First-principles data

At the MS0 level, an iodine-on-selenium substitution (I<sub>Se</sub>) (site 2 of 2) in Y<sub>8</sub>GaSe<sub>4</sub>S<sub>3</sub> (No. 166) (substituted fraction x = 1/8) (remark: doubtful: it includes the strain energy of another functional's geometry) shows a substitutional energy of 2.35 eV.

According to MACE-MPA-0 (machine-learned potential), a silver-on-cadmium substitution (Ag<sub>Cd</sub>) (site 2 of 2) in cadmium zinc selenide Cd<sub>2</sub>ZnSe<sub>3</sub> (No. 156) (substituted fraction x = 1/8) has a substitutional energy of 1.11 eV.

According to DFT-LDA, P substituting for Se (next to 2 Cd and 2 Hg) in Cd2HgSe2Te (Cm) (1 in 12) (remark: doubtful: it includes the strain energy of another functional's geometry) has a substitutional energy of 1.46 eV.

According to r²SCAN, a manganese-on-tungsten substitution (Mn<sub>W</sub>) in hP12-WB<sub>2</sub> (substituted fraction x = 1/16) has a substitutional energy of 0.74 eV.

According to GGA-PBEsol, a cobalt-on-manganese substitution (Co<sub>Mn</sub>) in manganese palladium tin antimonide Mn<sub>2</sub>Pd<sub>4</sub>SnSb (No. 166) (substituted fraction x = 1/8) has a substitutional energy of 0.80 eV.

According to r2SCAN+rVV10, W substituting for Cd in chalcopyrite CdSiAs2 (I-42d) (1 in 8) (remark: doubtful: it includes the strain energy of another functional's geometry) has a substitutional energy of 3.53 eV.

At the BEEF-vdW level, an aluminum-on-germanium substitution (Al<sub>Ge</sub>) (site 1 of 3) in strontium iridium copper germanide Sr<sub>2</sub>Ir<sub>3</sub>CuGe<sub>4</sub> (No. 21) (substituted fraction x = 1/12) shows a substitutional energy of -0.52 eV.

At the BLYP level, Pd substituting for Ir in TaIr2Cu (I4/mmm) (1 in 16) (remark: doubtful: it includes the strain energy of another functional's geometry) shows a substitutional energy of 0.14 eV.

At the GGA-PBEsol level, an arsenic-on-gallium substitution (As<sub>Ga</sub>) in MAX-phase V<sub>2</sub>GaC (substituted fraction x = 1/8) shows a substitutional energy of 0.10 eV.

According to r²SCAN, a cobalt-on-nickel substitution (Co<sub>Ni</sub>) in Ti-Ta-Ni-Au compound TiTaNiAu (No. 99) (substituted fraction x = 1/8) has a substitutional energy of 0.49 eV.

According to r²SCAN, Pt substituting for Mg in Mg2SiO4 (Fd-3m) (1 in 16) has a substitutional energy of 7.57 eV.

According to GGA-PBEsol, a cobalt-on-phosphorus substitution (Co<sub>P</sub>) (site 2 of 2) in α-CdP<sub>2</sub> (substituted fraction x = 1/16) has a substitutional energy of 2.48 eV.